DFT results

Task: estimate the GGA-PBEsol result for a film, in (110) orientation, of ScPt₂In (thickness ≈ 9 Å, Al substituted for the outermost In).
Answer: work function 4.2 eV

Q: What does MGGAC give for the (100) surface of WTiSiGe3 in C2 (10.5 Å film)?
A: The work function is 4.6 eV.

Task: estimate the BLYP+SOC result for a (001) slab of MnSi₂ (manganese disilicide) in I4/mmm (14.6 Å slab).
Answer: work function 4.2 eV

Q: What does HSEsol give for a (101̄0) slab of PdNi₂Au₃Sn₆ in P3̄m1 (7.1 Å slab)?
A: The work function is 4.3 eV.

Q: What does WC give for a (001) film of HfCoAl2 (about 13 Å thick (on the ordered crystal's own axes), with Sn for the outermost Al)?
A: The work function is 4.3 eV.

Task: estimate the r²SCAN+SOC result for a (100) slab of SrPtGa₃ in I4mm (13.1 Å slab).
Answer: work function 3.8 eV

Task: estimate the r²SCAN+D4 result for a (100) slab of AgGa₂AsSe₂ in I4̄m2 (10.0 Å slab).
Answer: work function 4.5 eV

Q: What does GGA-PBEsol give for a (112̄0) slab of Sr₂FeAuO₆ in R3̄ (11.2 Å slab) (remark: not the ground state)?
A: The work function is 5.7 eV.

Q: What does BLYP give for the (100) surface of LaIrAl3 in I4mm (10.7 Å film)?
A: The work function is 3.5 eV.

Q: What does HSE give for a (110) slab of HfPd₅In₄ in P4/mmm (9.4 Å slab)?
A: The work function is 4.4 eV.

Task: estimate the r²SCAN result for a (110) slab of FeB-type zirconium monogermanide (6.8 Å slab).
Answer: work function 3.6 eV

Q: What does HSE give for the (010) surface of NbWMo4 in Cmm2 (6.7 Å film)?
A: The work function is 4.8 eV.